| Compound | Symmetry | Case | Theory | Result |
|---|---|---|---|---|
| γ-cuprous bromide | - | - | r2SCAN+rVV10 | rigidity modulus 11 GPa; Young's modulus 30 GPa |
| Sn9IrLiK4 | I4mm | - | r2SCAN+rVV10 | mean surface energy of the equilibrium morphology 0.20 J/m2; degree of flatness of the equilibrium particle shape 1; energy of formation of a 5 nm nanocrystal -0.207 eV atom⁻¹ |
| HfO2 | P42/nmc | (102) surface | r2SCAN | surface energy γ 1.29 J/m2 |
| YBiAl2O6 | P21/m | interstitial Na | r2SCAN, against HSE06's band edges | donor ionisation energy (EC − ED) 1.43 eV; acceptor CTL w.r.t. VBM 3.29 eV; energy separation between the deepest defect level and the nearest band edge 1.43 eV |
| Be17Mg2 | R-3m | (10-11) face | r2SCAN | workfunction 4.25 eV |
| TaLi5O5 | C2/m | - | r2SCAN | magnetic moment per atom 0.00 μ_B/atom |
| PtBaI | Pnma | - | r2SCAN+rVV10 | volume 34.1 Å3/atom |
| CuLu2LiSe4 | Pm | - | r2SCAN+rVV10 | formation energy per atom -1.60 eV atom⁻¹ |
| Au3PdMo7V | P2/m | - | r2SCAN | volume 15.8 Å3/atom |
| Hf2NiGd4O12 | P1 | - | r2SCAN | formation energy per atom -3.21 eV atom⁻¹ |
| AcAl2 | Fd-3m | - | r2SCAN | formation energy per atom -0.40 eV atom⁻¹ |
| Li3SiS | R-3m | (10-14) face | r2SCAN | surface energy γ 0.46 J/m2 |
| CaDyRu2Si2 | P4/nmm | - | r2SCAN | volume 19.5 Å3/atom |
| MgCu2SiTeSe3 | Cm | (001) face | band alignment (HSE06, as a correction to r2SCAN+rVV10) | CBM energy above the H⁺/H₂ level at pH 7 (HSE06) 0.60 eV; HSE06 driving force for water oxidation at pH 7 -0.01 eV; min(HER margin, OER margin) at pH = 7 (HSE06, most stable surface) -0.01 eV |
| Mg2CaSe3 | P-3m1 | - | DD-RSH-CAM with spin-orbit coupling | offset of the lowest direct gap above the band gap calculated with DD-RSH-CAM 0.30 eV |
| AlB2-type MgB2 | P6/mmm | (10-11) surface | PBEsol | workfunction 3.65 eV |
| Be3CdTe4 | Pmn2_1 | (210) face | r2SCAN+rVV10 | surface energy γ 0.44 J/m2 |
| Sr5CsN10 | Cmme | - | r2SCAN+rVV10 | maximum atomic magnetic moment μ_max 0.26 Bohr magnetons; magnetization 0.00 T; unsigned degree of spin polarisation at EF 0.00 % |
| Ti5SiSb3 | Pnma | - | r2SCAN | formation energy per atom -0.61 eV atom⁻¹ |
| cesium nitrate (CsNO3) | R3m | (01-15) face | r2SCAN | surface energy γ 0.12 J/m2 |
| Sn5In2Ru8Ta3Na2 | P4/mmm | - | r2SCAN+rVV10 | formation energy per atom -0.33 eV atom⁻¹ |
| cesium tetraiodoaluminate (CsAlI4) | Pnma | - | r2SCAN+rVV10 | magnetic moment per atom 0.00 μ_B/atom |
| GeSi7 | P2_1 | - | r2SCAN+rVV10 | B0 93 GPa |
| BiCu6Ca6SbP4 | Amm2 | - | r2SCANh | volume 20.3 Å3/atom |